First-principles data

Within HSE06, the (010) surface plane of Sc2Se3 in No. 11 (7.6 Å film) is found to have a calculated smallest direct gap of 2.436 eV. As measured, bulk Sc2Se3 (Fddd) has a band gap of 2.13 eV.

A neutral vacancy on the manganese sublattice (3-fold site) in Mn3ZnC2 in No. 194 (48-atom cell) was studied in r²SCAN, where its density of states within about 0.4 eV of the Fermi level equals 0.427 states/eV per atom, its spin polarisation near the Fermi level equals -23.81 %, its net spin moment of the cell equals 53.7 μB and its largest spin moment on one atom equals 2.723 μB.